Relaxed structures from a DFT study of a free-standing (100) film of 5 cation layers cut from non-polar orthorhombic (Pbcn) Hf0.5Zr0.5O2; indexed on a 4.9 × 5.7 × 5.2 Å cell, Hf and Zr in alternate planes, bare

They can include metastable forms, forms that only their symmetry keeps from distorting, and reference structures, such as a clean host or a free molecule. Many lattices were held, and may come from another functional. Learned potentials proposed many of the starting structures, and made any amorphous part.

A film (5 Hf, 20 O and 5 Zr atoms), relaxed in r2SCAN+rVV10:
30
Lattice="5.2088 0 0 0 5.6945 0 0 0 26.2" pbc="T T F"
O 0.933 2.768 7.009
O 3.559 5.592 7.015
Zr 2.304 1.302 7.68
Hf 4.909 4.153 7.713
O 0.85 0.037 8.334
O 3.45 2.89 8.321
O 2.673 0.99 9.75
O 0.067 3.855 9.745
Zr 3.81 2.559 10.405
Hf 1.21 5.408 10.406
O 0.089 1.286 11.076
O 2.678 4.139 11.087
O 3.231 2.053 12.424
O 0.637 4.89 12.413
Zr 4.728 0.784 13.101
Hf 2.123 3.631 13.1
O 0.634 2.377 13.788
O 3.234 5.205 13.777
O 0.086 0.286 15.125
O 2.684 3.116 15.113
Hf 1.207 1.858 15.793
Zr 3.819 4.695 15.796
O 2.668 0.57 16.451
O 0.077 3.412 16.456
O 0.851 1.526 17.864
O 3.462 4.382 17.882
Hf 2.309 0.268 18.485
Zr 4.918 3.112 18.524
O 3.545 1.65 19.191
O 0.962 4.522 19.182
